Computed values

[SevenNet-l3i5 (machine-learned potential)] Mn2IrCo2PtAl2 in Imma: ΔEf = -0.46 eV atom⁻¹
[r2SCAN+D3(BJ)] ordered ZrS1.5Se0.5 in Fmm2: ΔEf = -1.45 eV atom⁻¹
[r2SCAN] ScGa3C3 in P63/mmc: ΔEf = -0.06 eV atom⁻¹
[PBEsol] Fe2WCSn in P4/mmm: ΔEf = 0.11 eV atom⁻¹
[HSE06] MgCd2HgTe4 in P3m1, ordered P3m1 structure with 10% unlike-atom pairs: ΔEf = -0.62 eV atom⁻¹
[PBEsol] KCuGaF6 in C2: ΔEf = -2.32 eV atom⁻¹
[SevenNet-l3i5 (machine-learned potential)] PtPd in Pmmn: ΔEf = -0.04 eV atom⁻¹
[HSE06] GeSiC in I-4m2 (remark: doubtful: it includes the strain energy of another functional's geometry): ΔEf = 0.36 eV atom⁻¹
[MACE-MPA-0 (machine-learned potential)] Bi2GeO5 in Cmc21: ΔEf = -1.60 eV atom⁻¹
[HSE06] ordered ZnTe0.375Se0.625 in Cm (remark: doubtful: it includes the strain energy of another functional's geometry): ΔEf = -0.64 eV atom⁻¹
[optPBE-vdW] PbHgSeTe in P2/m (remark: doubtful: it includes the strain energy of another functional's geometry): ΔEf = -0.21 eV atom⁻¹
[PET-OMat-S+D3(BJ) (machine-learned potential)] In2B2Al3Sb7 in R3m: ΔEf = 0.26 eV atom⁻¹
[MACE-MPA-0 (machine-learned potential)] SrAlB2O6 in R-3: ΔEf = -2.75 eV atom⁻¹
[LDA] ordered IrI2.5Br0.5 in Cm: ΔEf = -0.55 eV atom⁻¹
[r2SCAN] Mn5Os in Amm2 (remark: doubtful: a missing or small moment may come from starting with too little spin, or none): ΔEf = 0.42 eV atom⁻¹
[PBEsol] ZrTa2WC4 in C2/m: ΔEf = -0.56 eV atom⁻¹
[MACE-MPA-0 (machine-learned potential)] TiN in P63/mmc: ΔEf = -1.53 eV atom⁻¹ [lab value: TiN (face-centred cubic, Fm-3m): formation enthalpy -80.5 kcal/mol]
[SCAN+rVV10] Ru3Ag2Co7 in P3m1 (remark: doubtful: it includes the strain energy of another functional's geometry): ΔEf = 0.24 eV atom⁻¹
[PBEsol] PrScOS2 in P4/nmm: ΔEf = -2.52 eV atom⁻¹
[PET-OMat-S (machine-learned potential)] BaSn in R-3m: ΔEf = -0.34 eV atom⁻¹
[HSE06] IrAg7 in Fm-3m: ΔEf = 0.19 eV atom⁻¹
[PBEsol+D3(BJ)] Zn5HgS6 in P1 (remark: doubtful: it includes the strain energy of another functional's geometry): ΔEf = -0.64 eV atom⁻¹
[PET-OMAD-S+D3(BJ) (machine-learned potential)] Y3LuS4Te2 in P-1, P-1 order with 43% unlike pairs: ΔEf = -1.88 eV atom⁻¹
[PET-OMat-S (machine-learned potential)] Ge4S3Se in Pmm2 (remark: doubtful: it includes the strain energy of another functional's geometry): ΔEf = -0.19 eV atom⁻¹
[RPA@r2SCAN] IrPt in Pm-3m (remark: doubtful: it includes the strain energy of another functional's geometry): ΔEf = 0.39 eV atom⁻¹
[BLYP] ZrW2HfC4 in C2/m: ΔEf = -0.57 eV atom⁻¹
[LDA] CrRh2In in I4/mmm: ΔEf = -0.12 eV atom⁻¹
[r2SCAN+D3(BJ)] C5H10F6N2O4Se2 in P21/c: ΔEf = -0.61 eV atom⁻¹
[PBEsol] Mg2Cd2ZnTe5 in Cm: ΔEf = -0.55 eV atom⁻¹
[WC] TiFePtNi in P4mm (remark: doubtful: it includes the strain energy of another functional's geometry): ΔEf = -0.41 eV atom⁻¹
[RPA@r2SCAN] RuPdAs in F-43m: ΔEf = -0.21 eV atom⁻¹
[HSE06] CaGe2S3 in P-3m1: ΔEf = -0.82 eV atom⁻¹